1. Ti2GeN (space group P63/mmc): r²SCAN elongation of the Wulff shape 1.49, ECS flatness 1, fraction of the Wulff shape covered by the predominant {hkl} family 50 %, weighted surface energy γ̄ (Wulff shape) 1.715 J/m2, energy of formation of a 5 nm nanocrystal -1.121 eV/atom, equilibrium morphology sphericity 0.93
2. Fe3Al4(001) surface (space group I4/mmm): RPBE RPBE adsorption energy of H -0.289 eV
3. Sb3AsTe6 (space group Cm): r2SCAN+rVV10 K_0 30 GPa
4. Ti2WO6 (space group P-31m): r2SCAN+U formation enthalpy -2.81 eV/atom